First-principles data

crystal	symmetry	functional	cell volume per atom [Å^3/atom]
Sr2NbSbO7	Cm	PBEsol	13.9
InGaNb2O8	P2	r2SCAN	11.4
ZrTi2Te6	P-31m	LDA	25.4
Cd5STe2Se2	C2/m	MACE-MPA-0 (machine-learned potential)	25.3
Bi2SSe2	Cm	vdW-DF-cx	27.4
IrB	P4/nmm	MACE-MPA-0 (machine-learned potential)	11.0
CsTaCl6	C2/m	r2SCAN	33.3
Hf2Zn2Ga	P4/mbm	r2SCAN	17.2
BaSrH2Br4	Pm	PET-OMAD-S+D3(BJ) (machine-learned potential)	25.7
Ba2Ir2Al7In	P2/m	PET-OMat-S (machine-learned potential)	22.4
V2MnPd6	C2/m	r2SCAN	14.6
ScRhCu2	I4/mmm	r2SCAN	14.0
Rb2KCu3P2	R-3m	HSE06	25.8
Sr3InGaSn2	Imm2	r2SCAN	32.6
CsRb2I3Br6	C2/m	PET-OMat-S (machine-learned potential)	42.2
K3MoSe4	I-43m	MACE-MPA-0 (machine-learned potential)	33.2